Simulation summary

## ZrWO4 (Pc, monoclinic)
SevenNet-l3i5 (machine-learned potential) results
compression modulus: 206 GPa